Calculated properties

When an O atom (bonded to 1 In and 2 Ga; 2.49 Å from the defect) at interstitial H (charge -1; as H on metal; nearest metals Zn at 1.6 Å, In at 2.1 Å, Zn at 2.1 Å, Ga at 3.0 Å and In at 3.2 Å) in amorphous InGaZnO4 of low density (4.75 g/cm³) is calculated with r²SCAN (remark: not checked against measurements; a learned potential made the glass; usually not the lowest form at this charge; without the cell's charged background, about 0.2 eV higher per unit of positive charge; with the core hole its sign may differ), the O 1s BE shift (initial state only) vs. mean O BE of the defect-free film is 0.38 eV and the O 1s BE shift (initial state only, same atom, defective minus pristine) is -0.12 eV.